Calculated properties

At the DFT-HSE06 level, LiBC (P63/mmc) shows an optical dielectric constant of 9.33, a real part of the refractive index of 3.06, a birefringence magnitude of 0.530, a normal-incidence reflectance below the band gap of 0.257 and an electronic polarizability of 4.00 Å³ per formula unit. According to r2SCAN+U and HSE06, NaFe₃(SO₄)₂(OH)₆ (#5) has an optical dielectric constant of 3.11, a vibrational part of the static dielectric constant of 10.5, a real part of the refractive index of 1.76, a birefringence magnitude of 0.107, a normal-incidence reflectance below the band gap of 0.076 and an electronic polarizability of 25.3 Å³ per formula unit. Experiment gives NaFe3(SO4)2(OH)6 (natrojarosite, R-3m) a refractive index of 1.832 (at 589 nm, in the basal plane). At the r2SCAN+U and HSE06 level, SrCrVO5 (C2/c) shows an optical dielectric constant of 4.23, a vibrational part of the static dielectric constant of 7.14, a real part of the refractive index of 2.06, a birefringence magnitude of 0.137, a normal-incidence reflectance below the band gap of 0.119 and an electronic polarizability of 12.7 Å³ per formula unit. At the DFT-HSE06 level, copper phosphide (Cu₃P₁₁) (#8) shows an optical dielectric constant of 10.7, a real part of the refractive index of 3.27, a birefringence magnitude of 0.108, a normal-incidence reflectance below the band gap of 0.282 and an electronic polarizability of 45.9 Å³ per formula unit.